Calculated properties

compound	symmetry	system	functional	remark	result
Co4P4SeS3	R3, No. 146	-	r2SCAN meta-GGA	-	crystal density 5.479 g/cm^3; average nearest-neighbor distance 2.199 Å; length of lattice vector a 7.724 Å; c 9.412 Å; mean S–neighbor distance (4 nearest neighbors) 2.260 Å; mean Se–neighbor distance (4 nearest neighbors) 2.311 Å
Pd4CuIn	P3m1, No. 156	-	MS1	doubtful: a missing or small moment may come from starting with too little spin, or none	magnetization M 0.00 μ_B/atom
TiNbVW	F-43m	at 1.5 GPa	HSE06 hybrid DFT	without LO-TO splitting	ω_max(Γ) 231 cm^-1
Cu2CdSiS2Se2	Fmm2, No. 42	under 0.5 GPa pressure	r2SCAN meta-GGA	without LO-TO splitting	ω_max(Γ) 467 cm^-1
MgGaPd2	Fm-3m, No. 225	-	BEEF-vdW	-	formation energy per atom -0.69 eV atom⁻¹
Rb2HfBr6	I4/m, No. 87	-	GGA-PBEsol	-	Voigt–Reuss–Hill shear modulus 4.62 GPa; Young's modulus (Voigt–Reuss–Hill average) 12.22 GPa; stiffness matrix element C11 21.49 GPa; stiffness matrix element C12 5.24 GPa; stiffness matrix element C13 9.08 GPa
CaRh3SnGe	P-6m2, No. 187	-	r2SCAN meta-GGA	-	Voigt–Reuss–Hill shear modulus 63.99 GPa; Young's modulus (Voigt–Reuss–Hill average) 165.8 GPa; stiffness matrix element C11 188.5 GPa; stiffness matrix element C12 73.84 GPa; stiffness matrix element C13 114.4 GPa; stiffness matrix element C33 284.9 GPa
HfSnTe4	P3m1, No. 156	-	rVV10	-	average volume per atom 33.0 Å^3/atom